LuCu₂O₄ in C2/c, #15, at 600 K; DFT (r2SCAN); lattice thermal conductivity along the a axis within a single 100 nm grain: 4.3 W/m·K; lattice thermal conductivity along the b axis within a single 100 nm grain: 4.8 W/m·K; c-axis lattice thermal conductivity of a single 100 nm grain: 4.3 W/m·K
wurtzite gallium phosphide, at 300 K; DFT (r2SCAN); lattice thermal conductivity along the a axis within a single 100 nm grain: 22 W/m·K; lattice thermal conductivity along the b axis within a single 100 nm grain: 22 W/m·K; c-axis lattice thermal conductivity of a single 100 nm grain: 20 W/m·K
BaBe(PO₄)F in Cc, #9, at 300 K; DFT (r2SCAN); lattice thermal conductivity along the a axis within a single 100 nm grain: 1.5 W/m·K; lattice thermal conductivity along the b axis within a single 100 nm grain: 1.4 W/m·K; c-axis lattice thermal conductivity of a single 100 nm grain: 2.2 W/m·K
MgS (magnesium sulfide) in P6₃mc, #186, at 300 K; DFT (r2SCAN); lattice thermal conductivity along the a axis within a single 100 nm grain: 18 W/m·K; lattice thermal conductivity along the b axis within a single 100 nm grain: 18 W/m·K; c-axis lattice thermal conductivity of a single 100 nm grain: 11 W/m·K
MnTaO₄ in C2/m, #12, at 600 K; r2SCAN+U; lattice thermal conductivity along the a axis within a single 100 nm grain: 2.0 W/m·K; lattice thermal conductivity along the b axis within a single 100 nm grain: 4.0 W/m·K; c-axis lattice thermal conductivity of a single 100 nm grain: 2.9 W/m·K
Cu₂ZnGeTeS₃ in Cm, #8, at 300 K; DFT (r2SCAN); lattice thermal conductivity along the a axis within a single 100 nm grain: 3.1 W/m·K; lattice thermal conductivity along the b axis within a single 100 nm grain: 3.0 W/m·K; c-axis lattice thermal conductivity of a single 100 nm grain: 2.7 W/m·K
wurtz-stannite Li₂CdSiS₄, at 600 K; DFT (r2SCAN); lattice thermal conductivity along the a axis within a single 100 nm grain: 1.8 W/m·K; lattice thermal conductivity along the b axis within a single 100 nm grain: 1.0 W/m·K; c-axis lattice thermal conductivity of a single 100 nm grain: 1.5 W/m·K
Sr2Sn3O8 in C2/m, at 600 K; DFT (r2SCAN); lattice thermal conductivity along the a axis within a single 100 nm grain: 2.5 W/m·K; lattice thermal conductivity along the b axis within a single 100 nm grain: 3.5 W/m·K; c-axis lattice thermal conductivity of a single 100 nm grain: 3.8 W/m·K
ZnAlPS in R3m, #160, at 600 K; DFT (r2SCAN); lattice thermal conductivity along the a axis within a single 100 nm grain: 6.2 W/m·K; lattice thermal conductivity along the b axis within a single 100 nm grain: 6.2 W/m·K; c-axis lattice thermal conductivity of a single 100 nm grain: 3.8 W/m·K
In7Te10 in R32, at 300 K; r2SCAN+rVV10; lattice thermal conductivity along the a axis within a single 100 nm grain: 0.29 W/m·K; lattice thermal conductivity along the b axis within a single 100 nm grain: 0.29 W/m·K; c-axis lattice thermal conductivity of a single 100 nm grain: 0.50 W/m·K
Ba₂Mg₃H₁₀ in C2/m, #12, at 600 K; DFT (r2SCAN); lattice thermal conductivity along the a axis within a single 100 nm grain: 1.7 W/m·K; lattice thermal conductivity along the b axis within a single 100 nm grain: 2.5 W/m·K; c-axis lattice thermal conductivity of a single 100 nm grain: 1.5 W/m·K
InAsO₄ (indium arsenate) in Pnma, #62, at 600 K; DFT (r2SCAN); lattice thermal conductivity along the a axis within a single 100 nm grain: 2.1 W/m·K; lattice thermal conductivity along the b axis within a single 100 nm grain: 2.2 W/m·K; c-axis lattice thermal conductivity of a single 100 nm grain: 1.8 W/m·K